Relaxed structures from a DFT study of a neutral N atom on Si's site in clean Si(001)-2×1, with its top layer of P

They can include metastable forms and reference structures, such as a clean host or a free molecule. Learned potentials proposed many of the starting structures, and made any amorphous part.

A slab (H32NP16Si207, net moment 1 μB), relaxed in r2SCAN+rVV10 with the first 64 atoms held:
256
Lattice="15.3748 0 0 0 15.3748 0 0 0 32.5" pbc="T T F"
H 1.133 1.922 6
H 2.711 1.922 6
H 4.977 1.922 6
H 6.554 1.922 6
H 8.82 1.922 6
H 10.398 1.922 6
H 12.664 1.922 6
H 14.242 1.922 6
H 1.133 5.766 6
H 2.711 5.766 6
H 4.977 5.766 6
H 6.554 5.766 6
H 8.82 5.766 6
H 10.398 5.766 6
H 12.664 5.766 6
H 14.242 5.766 6
H 1.133 9.609 6
H 2.711 9.609 6
H 4.977 9.609 6
H 6.554 9.609 6
H 8.82 9.609 6
H 10.398 9.609 6
H 12.664 9.609 6
H 14.242 9.609 6
H 1.133 13.453 6
H 2.711 13.453 6
H 4.977 13.453 6
H 6.554 13.453 6
H 8.82 13.453 6
H 10.398 13.453 6
H 12.664 13.453 6
H 14.242 13.453 6
Si 0 1.922 6.968
Si 3.844 1.922 6.968
Si 7.687 1.922 6.968
Si 11.531 1.922 6.968
Si 0 5.766 6.968
Si 3.844 5.766 6.968
Si 7.687 5.766 6.968
Si 11.531 5.766 6.968
Si 0 9.609 6.968
Si 3.844 9.609 6.968
Si 7.687 9.609 6.968
Si 11.531 9.609 6.968
Si 0 13.453 6.968
Si 3.844 13.453 6.968
Si 7.687 13.453 6.968
Si 11.531 13.453 6.968
Si 0 0 8.327
Si 3.844 0 8.327
Si 7.687 0 8.327
Si 11.531 0 8.327
Si 0 3.844 8.327
Si 3.844 3.844 8.327
Si 7.687 3.844 8.327
Si 11.531 3.844 8.327
Si 0 7.687 8.327
Si 3.844 7.687 8.327
Si 7.687 7.687 8.327
Si 11.531 7.687 8.327
Si 0 11.531 8.327
Si 3.844 11.531 8.327
Si 7.687 11.531 8.327
Si 11.531 11.531 8.327
Si 5.766 -0.001 9.689
Si 13.452 -0.001 9.689
Si 1.923 3.843 9.68
Si 5.766 3.843 9.688
Si 9.609 3.843 9.678
Si 13.452 3.843 9.688
Si 1.923 7.688 9.68
Si 5.766 7.688 9.688
Si 9.609 7.688 9.678
Si 13.452 7.688 9.688
Si 1.924 11.536 9.682
Si 5.766 11.532 9.689
Si 9.608 11.533 9.679
Si 13.452 11.533 9.689
Si 1.924 15.37 9.682
Si 9.608 15.373 9.679
Si 1.924 1.918 11.031
Si 5.766 1.921 11.05
Si 9.607 1.921 11.031
Si 13.451 1.921 11.05
Si 1.925 5.766 11.033
Si 5.766 5.766 11.049
Si 9.608 5.766 11.031
Si 13.452 5.766 11.05
Si 1.924 9.613 11.031
Si 5.766 9.61 11.05
Si 9.607 9.61 11.031
Si 13.451 9.611 11.05
Si 1.93 13.453 11.05
Si 9.606 13.453 11.037
Si 5.767 13.453 11.054
Si 13.45 13.453 11.055
Si 0.011 1.918 12.394
Si 3.835 1.919 12.4
Si 7.697 1.922 12.4
Si 11.516 1.921 12.398
Si 0.011 5.765 12.396
Si 3.837 5.766 12.402
Si 7.697 5.765 12.399
Si 11.518 5.766 12.397
Si 0.011 9.613 12.394
Si 3.835 9.612 12.4
Si 7.697 9.609 12.4
Si 11.516 9.611 12.398
Si 0.007 13.453 12.406
Si 3.849 13.453 12.422
Si 7.695 13.453 12.408
Si 11.515 13.453 12.407
Si 0.019 3.839 13.748
Si 0.019 7.691 13.748
Si 0.012 0.003 13.762
Si 3.843 0.01 13.776
Si 7.701 0.004 13.764
Si 11.506 0.004 13.764
Si 3.831 3.84 13.756
Si 7.703 3.844 13.757
Si 11.51 3.843 13.754
Si 3.831 7.692 13.756
Si 7.703 7.687 13.757
Si 11.509 7.688 13.754
Si 0.012 11.528 13.762
Si 3.843 11.522 13.776
Si 7.701 11.527 13.764
Si 11.506 11.528 13.764
Si 1.923 0 15.147
Si 5.782 0.023 15.116
Si 13.443 0.006 15.086
Si 1.923 3.841 15.142
Si 5.767 3.842 15.084
Si 13.454 3.839 15.065
Si 1.923 7.69 15.142
Si 5.767 7.689 15.084
Si 13.454 7.693 15.065
Si 1.923 11.532 15.147
Si 5.783 11.508 15.116
Si 13.443 11.525 15.086
Si 9.6 0.006 15.162
Si 9.606 3.845 15.152
Si 9.606 7.686 15.152
Si 9.6 11.525 15.162
Si 13.441 1.932 16.429
Si 5.755 5.765 16.417
Si 13.465 5.766 16.391
Si 13.441 9.599 16.429
Si 5.765 13.453 16.43
Si 13.442 13.453 16.421
Si 1.926 1.92 16.515
Si 9.599 1.932 16.537
Si 5.799 1.955 16.476
Si 1.924 5.766 16.509
Si 9.607 5.766 16.524
Si 1.927 9.611 16.515
Si 5.799 9.576 16.476
Si 9.599 9.599 16.537
Si 1.917 13.453 16.519
Si 9.597 13.453 16.526
Si 3.894 1.928 17.835
Si 11.565 1.935 17.841
Si 15.323 1.917 17.814
Si 3.889 5.765 17.825
Si 7.619 5.766 17.823
Si 11.606 5.765 17.795
Si 15.325 5.766 17.807
Si 3.894 9.603 17.835
Si 11.565 9.596 17.841
Si 15.323 9.614 17.814
Si 3.889 13.453 17.828
Si 7.627 13.453 17.841
Si 11.571 13.453 17.829
Si 15.313 13.453 17.823
Si 7.673 1.985 17.917
Si 7.673 9.547 17.917
Si 3.909 0.001 19.185
Si 7.6 0.009 19.196
Si 11.594 0.004 19.18
Si 15.287 0.001 19.179
Si 3.913 3.85 19.189
Si 15.308 3.84 19.157
Si 11.597 3.875 19.186
Si 3.913 7.681 19.189
Si 11.597 7.656 19.186
Si 15.308 7.691 19.157
Si 3.908 11.53 19.185
Si 7.6 11.522 19.196
Si 11.593 11.527 19.18
Si 15.287 11.531 19.179
Si 7.666 3.948 19.301
Si 7.667 7.583 19.301
Si 1.908 0.002 20.382
Si 9.599 0.06 20.381
Si 1.91 3.847 20.382
Si 1.91 7.684 20.382
Si 1.908 11.53 20.382
Si 9.598 11.471 20.381
Si 9.696 4.189 20.513
Si 9.697 7.342 20.513
Si 5.746 0.005 20.7
Si 13.439 0.002 20.686
Si 13.467 3.845 20.651
Si 5.739 3.872 20.714
Si 5.74 7.659 20.714
Si 13.468 7.686 20.651
Si 5.746 11.526 20.699
Si 13.439 11.53 20.686
N 10.013 5.766 21.385
Si 9.594 2.067 21.607
Si 9.594 9.464 21.607
Si 9.601 13.453 21.645
Si 1.895 1.925 21.665
Si 1.838 5.766 21.667
Si 1.896 9.606 21.665
Si 1.905 13.453 21.664
Si 13.408 5.766 22.043
Si 5.726 1.935 22.106
Si 13.437 1.934 22.084
Si 5.726 9.596 22.106
Si 13.437 9.597 22.084
Si 5.741 13.453 22.114
Si 13.44 13.453 22.105
Si 5.641 5.766 22.155
Si 11.106 5.766 22.804
Si 7.766 5.765 23.149
Si 0.184 1.922 23.222
Si 3.588 1.932 23.239
Si 7.885 1.938 23.16
Si 11.281 1.937 23.161
Si 0.135 5.765 23.227
Si 0.185 9.61 23.222
Si 3.588 9.599 23.239
Si 7.886 9.594 23.159
Si 11.281 9.594 23.161
Si 0.2 13.453 23.225
Si 3.601 13.453 23.235
Si 7.892 13.453 23.201
Si 11.299 13.453 23.211
Si 3.512 5.765 23.25
P 10.705 3.975 24.244
P 10.704 7.555 24.244
P 8.447 0.028 24.445
P 8.432 3.908 24.363
P 8.432 7.624 24.363
P 8.447 11.503 24.445
P 0.742 0 24.498
P 3.041 0.002 24.505
P 10.736 0.03 24.462
P 0.7 3.84 24.5
P 2.997 3.845 24.519
P 0.7 7.691 24.5
P 2.997 7.686 24.519
P 0.742 11.531 24.498
P 3.041 11.529 24.505
P 10.737 11.501 24.462

A slab (H32NP16Si207, net moment 1 μB), relaxed in r2SCAN+rVV10 with the first 64 atoms held:
256
Lattice="15.3748 0 0 0 15.3748 0 0 0 32.5" pbc="T T F"
H 1.133 1.922 6
H 2.711 1.922 6
H 4.977 1.922 6
H 6.554 1.922 6
H 8.82 1.922 6
H 10.398 1.922 6
H 12.664 1.922 6
H 14.242 1.922 6
H 1.133 5.766 6
H 2.711 5.766 6
H 4.977 5.766 6
H 6.554 5.766 6
H 8.82 5.766 6
H 10.398 5.766 6
H 12.664 5.766 6
H 14.242 5.766 6
H 1.133 9.609 6
H 2.711 9.609 6
H 4.977 9.609 6
H 6.554 9.609 6
H 8.82 9.609 6
H 10.398 9.609 6
H 12.664 9.609 6
H 14.242 9.609 6
H 1.133 13.453 6
H 2.711 13.453 6
H 4.977 13.453 6
H 6.554 13.453 6
H 8.82 13.453 6
H 10.398 13.453 6
H 12.664 13.453 6
H 14.242 13.453 6
Si 0 1.922 6.968
Si 3.844 1.922 6.968
Si 7.687 1.922 6.968
Si 11.531 1.922 6.968
Si 0 5.766 6.968
Si 3.844 5.766 6.968
Si 7.687 5.766 6.968
Si 11.531 5.766 6.968
Si 0 9.609 6.968
Si 3.844 9.609 6.968
Si 7.687 9.609 6.968
Si 11.531 9.609 6.968
Si 0 13.453 6.968
Si 3.844 13.453 6.968
Si 7.687 13.453 6.968
Si 11.531 13.453 6.968
Si 0 0 8.327
Si 3.844 0 8.327
Si 7.687 0 8.327
Si 11.531 0 8.327
Si 0 3.844 8.327
Si 3.844 3.844 8.327
Si 7.687 3.844 8.327
Si 11.531 3.844 8.327
Si 0 7.687 8.327
Si 3.844 7.687 8.327
Si 7.687 7.687 8.327
Si 11.531 7.687 8.327
Si 0 11.531 8.327
Si 3.844 11.531 8.327
Si 7.687 11.531 8.327
Si 11.531 11.531 8.327
Si 1.921 0 9.679
Si 5.766 0 9.69
Si 9.61 0 9.679
Si 13.453 0 9.697
Si 1.922 3.844 9.678
Si 5.766 3.844 9.688
Si 9.609 3.844 9.678
Si 13.453 3.845 9.69
Si 1.922 7.687 9.678
Si 5.766 7.687 9.688
Si 9.609 7.687 9.678
Si 13.453 7.687 9.691
Si 1.922 11.53 9.678
Si 5.766 11.531 9.688
Si 9.61 11.53 9.678
Si 13.453 11.53 9.69
Si 1.92 1.924 11.031
Si 9.611 1.924 11.031
Si 1.921 5.766 11.031
Si 9.61 5.766 11.031
Si 1.921 9.609 11.031
Si 9.61 9.609 11.031
Si 1.92 13.451 11.031
Si 9.611 13.451 11.031
Si 5.766 1.924 11.052
Si 13.453 1.928 11.06
Si 5.766 5.766 11.05
Si 13.453 5.766 11.055
Si 5.766 9.609 11.05
Si 13.453 9.609 11.055
Si 13.453 13.446 11.06
Si 5.765 13.451 11.052
Si 0.016 1.93 12.407
Si 3.83 1.925 12.398
Si 7.701 1.925 12.398
Si 11.515 1.93 12.407
Si 0.014 5.767 12.402
Si 3.832 5.766 12.398
Si 7.699 5.766 12.398
Si 11.517 5.767 12.402
Si 0.014 9.608 12.402
Si 3.832 9.608 12.398
Si 7.699 9.608 12.398
Si 11.517 9.608 12.402
Si 0.016 13.444 12.407
Si 11.515 13.445 12.407
Si 3.83 13.45 12.398
Si 7.701 13.45 12.398
Si 0.018 0 13.753
Si 3.823 0 13.751
Si 7.708 0 13.751
Si 11.513 0 13.753
Si 3.824 3.847 13.758
Si 7.707 3.847 13.758
Si 0.028 3.855 13.773
Si 11.503 3.855 13.773
Si 0.021 7.687 13.762
Si 3.827 7.687 13.756
Si 7.704 7.687 13.756
Si 11.51 7.687 13.762
Si 0.028 11.52 13.773
Si 3.824 11.528 13.758
Si 7.707 11.528 13.758
Si 11.503 11.52 13.773
Si 1.92 0 15.146
Si 5.765 0 15.064
Si 9.611 0 15.146
Si 13.453 0 15.073
Si 5.766 3.845 15.072
Si 13.453 3.848 15.08
Si 5.766 7.687 15.075
Si 13.453 7.687 15.076
Si 5.766 11.53 15.072
Si 13.453 11.526 15.08
Si 1.938 3.863 15.177
Si 9.594 3.863 15.177
Si 1.928 7.687 15.158
Si 9.604 7.687 15.158
Si 1.937 11.512 15.176
Si 9.594 11.512 15.176
Si 5.765 1.919 16.405
Si 13.453 1.922 16.415
Si 5.765 5.764 16.415
Si 13.453 5.77 16.422
Si 5.765 9.61 16.415
Si 13.453 9.604 16.422
Si 5.766 13.455 16.405
Si 13.453 13.453 16.415
Si 1.92 1.922 16.521
Si 9.611 1.921 16.521
Si 1.92 13.453 16.52
Si 9.611 13.453 16.52
Si 1.951 5.795 16.564
Si 9.581 5.795 16.564
Si 1.95 9.58 16.564
Si 9.581 9.58 16.563
Si 3.9 1.919 17.813
Si 7.631 1.919 17.813
Si 11.589 1.921 17.826
Si 15.317 1.921 17.826
Si 11.582 5.77 17.83
Si 15.324 5.77 17.83
Si 11.582 9.604 17.83
Si 15.324 9.604 17.83
Si 3.9 13.456 17.813
Si 7.631 13.456 17.813
Si 11.589 13.453 17.826
Si 15.317 13.454 17.826
Si 3.949 5.813 17.881
Si 7.582 5.813 17.88
Si 3.949 9.562 17.88
Si 7.583 9.563 17.879
Si 3.926 0 19.17
Si 7.605 0 19.171
Si 11.614 0 19.186
Si 15.292 0 19.186
Si 3.928 3.845 19.16
Si 7.603 3.845 19.159
Si 11.611 3.844 19.182
Si 15.294 3.844 19.182
Si 11.571 7.687 19.185
Si 15.335 7.687 19.186
Si 3.928 11.53 19.159
Si 7.603 11.53 19.159
Si 11.612 11.531 19.182
Si 15.294 11.531 19.182
Si 4.167 7.688 19.337
Si 7.365 7.688 19.335
Si 2.022 7.687 20.348
Si 9.51 7.687 20.347
Si 1.926 0 20.365
Si 9.605 0 20.366
Si 1.929 3.845 20.361
Si 9.602 3.845 20.36
Si 1.929 11.529 20.36
Si 9.602 11.529 20.36
N 5.765 7.689 20.589
Si 5.765 0 20.679
Si 13.453 0 20.709
Si 13.453 3.846 20.702
Si 5.765 3.934 20.656
Si 13.453 7.687 20.701
Si 5.765 11.44 20.655
Si 13.453 11.528 20.702
Si 1.93 1.924 21.645
Si 9.602 1.924 21.645
Si 1.908 5.776 21.628
Si 9.622 5.776 21.628
Si 1.909 9.598 21.628
Si 9.623 9.598 21.628
Si 1.929 13.451 21.645
Si 9.601 13.45 21.645
Si 5.765 6.044 21.843
Si 5.766 9.328 21.839
Si 13.453 1.928 22.126
Si 5.765 1.968 22.078
Si 13.452 5.767 22.127
Si 13.453 9.607 22.127
Si 5.765 13.406 22.077
Si 13.453 13.447 22.126
Si 3.681 5.843 23.098
Si 7.849 5.843 23.097
Si 3.683 9.53 23.096
Si 7.849 9.529 23.096
Si 0.24 1.929 23.221
Si 3.644 1.932 23.197
Si 7.887 1.931 23.196
Si 11.292 1.929 23.221
Si 0.235 5.781 23.22
Si 11.295 5.78 23.22
Si 0.236 9.594 23.22
Si 11.295 9.594 23.22
Si 0.24 13.446 23.221
Si 3.644 13.442 23.196
Si 7.886 13.442 23.196
Si 11.291 13.445 23.221
P 3.153 3.89 24.417
P 8.379 3.889 24.416
P 3.115 7.687 24.428
P 8.415 7.687 24.428
P 3.154 11.485 24.415
P 8.378 11.483 24.415
P 0.805 0 24.487
P 3.101 0 24.474
P 8.429 -0.001 24.473
P 10.724 -0.001 24.487
P 0.854 3.861 24.465
P 10.678 3.861 24.464
P 0.813 7.687 24.49
P 10.718 7.687 24.49
P 0.854 11.514 24.465
P 10.677 11.513 24.464

A slab (H32NP16Si207, net moment 1 μB), relaxed in r2SCAN+rVV10 with the first 64 atoms held:
256
Lattice="15.3748 0 0 0 15.3748 0 0 0 32.5" pbc="T T F"
H 1.133 1.922 6
H 2.711 1.922 6
H 4.977 1.922 6
H 6.554 1.922 6
H 8.82 1.922 6
H 10.398 1.922 6
H 12.664 1.922 6
H 14.242 1.922 6
H 1.133 5.766 6
H 2.711 5.766 6
H 4.977 5.766 6
H 6.554 5.766 6
H 8.82 5.766 6
H 10.398 5.766 6
H 12.664 5.766 6
H 14.242 5.766 6
H 1.133 9.609 6
H 2.711 9.609 6
H 4.977 9.609 6
H 6.554 9.609 6
H 8.82 9.609 6
H 10.398 9.609 6
H 12.664 9.609 6
H 14.242 9.609 6
H 1.133 13.453 6
H 2.711 13.453 6
H 4.977 13.453 6
H 6.554 13.453 6
H 8.82 13.453 6
H 10.398 13.453 6
H 12.664 13.453 6
H 14.242 13.453 6
Si 0 1.922 6.968
Si 3.844 1.922 6.968
Si 7.687 1.922 6.968
Si 11.531 1.922 6.968
Si 0 5.766 6.968
Si 3.844 5.766 6.968
Si 7.687 5.766 6.968
Si 11.531 5.766 6.968
Si 0 9.609 6.968
Si 3.844 9.609 6.968
Si 7.687 9.609 6.968
Si 11.531 9.609 6.968
Si 0 13.453 6.968
Si 3.844 13.453 6.968
Si 7.687 13.453 6.968
Si 11.531 13.453 6.968
Si 0 0 8.327
Si 3.844 0 8.327
Si 7.687 0 8.327
Si 11.531 0 8.327
Si 0 3.844 8.327
Si 3.844 3.844 8.327
Si 7.687 3.844 8.327
Si 11.531 3.844 8.327
Si 0 7.687 8.327
Si 3.844 7.687 8.327
Si 7.687 7.687 8.327
Si 11.531 7.687 8.327
Si 0 11.531 8.327
Si 3.844 11.531 8.327
Si 7.687 11.531 8.327
Si 11.531 11.531 8.327
Si 1.92 0.001 9.678
Si 5.766 0.003 9.689
Si 9.611 0.002 9.678
Si 13.453 0.007 9.697
Si 1.921 3.844 9.678
Si 5.766 3.844 9.688
Si 9.61 3.844 9.678
Si 13.453 3.845 9.69
Si 1.921 7.685 9.678
Si 5.766 7.686 9.688
Si 9.61 7.685 9.678
Si 13.453 7.685 9.691
Si 1.921 11.53 9.678
Si 5.766 11.531 9.688
Si 9.61 11.53 9.678
Si 13.453 11.53 9.692
Si 1.919 1.924 11.033
Si 9.612 1.924 11.033
Si 1.921 5.764 11.032
Si 9.61 5.764 11.032
Si 1.92 9.606 11.031
Si 5.766 9.608 11.049
Si 9.611 9.606 11.031
Si 1.917 13.453 11.029
Si 5.765 13.454 11.048
Si 9.614 13.453 11.029
Si 5.766 1.925 11.053
Si 13.453 1.934 11.066
Si 5.766 5.764 11.05
Si 13.453 5.763 11.056
Si 13.453 9.605 11.056
Si 13.453 13.453 11.053
Si 0.017 1.935 12.415
Si 3.829 1.925 12.399
Si 7.702 1.925 12.399
Si 11.514 1.935 12.415
Si 0.013 5.761 12.404
Si 3.832 5.764 12.398
Si 7.699 5.763 12.398
Si 11.518 5.761 12.404
Si 0.013 9.602 12.405
Si 3.831 9.606 12.396
Si 7.7 9.606 12.396
Si 11.518 9.602 12.404
Si 0.01 13.45 12.404
Si 3.828 13.457 12.391
Si 7.703 13.457 12.391
Si 11.521 13.45 12.404
Si 3.82 11.535 13.743
Si 7.711 11.535 13.743
Si 0.017 0.003 13.757
Si 3.824 0.002 13.752
Si 7.708 0.002 13.752
Si 11.515 0.003 13.757
Si 3.824 3.845 13.761
Si 7.707 3.845 13.761
Si 0.033 3.857 13.788
Si 11.498 3.857 13.788
Si 0.02 7.678 13.765
Si 3.827 7.684 13.755
Si 7.704 7.684 13.755
Si 11.511 7.678 13.765
Si 0.016 11.523 13.762
Si 11.515 11.523 13.762
Si 5.766 11.546 15.046
Si 1.92 0.007 15.148
Si 5.766 0.004 15.068
Si 9.611 0.008 15.148
Si 5.766 3.838 15.073
Si 13.453 3.839 15.091
Si 5.766 7.684 15.075
Si 13.453 7.671 15.083
Si 1.925 11.528 15.149
Si 9.606 11.528 15.149
Si 13.453 11.509 15.09
Si 13.453 15.367 15.079
Si 1.948 3.869 15.194
Si 9.584 3.869 15.195
Si 1.929 7.678 15.158
Si 9.602 7.678 15.158
Si 5.766 1.92 16.418
Si 13.453 1.911 16.426
Si 5.766 5.754 16.415
Si 13.453 5.757 16.438
Si 5.765 9.63 16.38
Si 13.453 9.58 16.438
Si 13.453 13.44 16.418
Si 5.766 13.457 16.402
Si 1.928 1.923 16.534
Si 9.603 1.923 16.534
Si 1.923 9.599 16.519
Si 9.607 9.599 16.519
Si 1.915 13.456 16.512
Si 9.616 13.456 16.512
Si 1.973 5.799 16.594
Si 9.558 5.8 16.594
Si 3.907 1.933 17.836
Si 7.624 1.933 17.836
Si 11.584 1.904 17.835
Si 15.322 1.904 17.835
Si 11.573 5.749 17.84
Si 15.333 5.749 17.84
Si 3.913 9.618 17.8
Si 7.618 9.618 17.8
Si 11.573 9.579 17.836
Si 15.333 9.579 17.836
Si 11.587 13.433 17.826
Si 15.319 13.433 17.826
Si 3.893 13.471 17.803
Si 7.638 13.471 17.803
Si 3.987 5.827 17.921
Si 7.545 5.827 17.921
Si 3.918 11.544 19.136
Si 7.613 11.544 19.136
Si 3.927 0 19.18
Si 7.604 0 19.18
Si 3.944 3.848 19.211
Si 7.587 3.848 19.211
Si 11.603 3.822 19.195
Si 15.303 3.822 19.195
Si -0.001 7.657 19.2
Si 11.532 7.657 19.201
Si 11.61 11.506 19.182
Si 15.296 11.506 19.182
Si 11.61 15.35 19.188
Si 15.296 15.35 19.188
Si 4.22 7.804 19.27
Si 7.31 7.805 19.27
N 5.765 8.121 20.222
Si 1.933 3.808 20.389
Si 9.599 3.808 20.389
Si 2.085 7.641 20.366
Si 9.446 7.641 20.366
Si 1.931 11.492 20.357
Si 9.6 11.493 20.357
Si 1.927 15.343 20.375
Si 9.604 15.344 20.375
Si 5.766 11.477 20.621
Si 5.766 3.8 20.747
Si 13.453 3.81 20.702
Si 13.453 7.661 20.693
Si 13.453 11.488 20.702
Si 5.766 15.326 20.695
Si 13.453 15.331 20.703
Si 5.766 9.314 21.639
Si 1.898 9.555 21.626
Si 9.634 9.555 21.626
Si 1.931 13.41 21.644
Si 9.6 13.411 21.644
Si 1.929 1.881 21.671
Si 9.602 1.881 21.671
Si 1.965 5.724 21.672
Si 9.566 5.725 21.672
Si 5.766 1.858 22.141
Si 13.453 1.877 22.113
Si 13.453 5.738 22.108
Si 13.453 9.568 22.135
Si 5.766 13.378 22.077
Si 13.453 13.401 22.124
Si 5.766 5.558 22.328
Si 3.706 9.438 23.035
Si 7.825 9.438 23.035
Si 0.216 1.864 23.225
Si 11.315 1.863 23.225
Si 0.228 5.729 23.21
Si 11.303 5.73 23.209
Si 0.237 9.542 23.227
Si 11.294 9.541 23.227
Si 0.24 13.389 23.22
Si 3.646 13.389 23.194
Si 7.886 13.389 23.195
Si 11.291 13.39 23.22
Si 3.62 1.861 23.252
Si 7.912 1.862 23.252
Si 3.616 5.668 23.297
Si 7.916 5.667 23.298
P 3.188 11.403 24.38
P 8.342 11.403 24.38
P 0.737 3.79 24.49
P 10.794 3.79 24.49
P 0.806 7.632 24.495
P 3.107 7.645 24.461
P 8.426 7.645 24.461
P 10.727 7.632 24.494
P 0.886 11.456 24.453
P 10.644 11.456 24.453
P 0.784 15.311 24.496
P 3.079 15.298 24.498
P 8.453 15.298 24.499
P 10.749 15.311 24.496
P 3.021 3.758 24.555
P 8.508 3.758 24.555
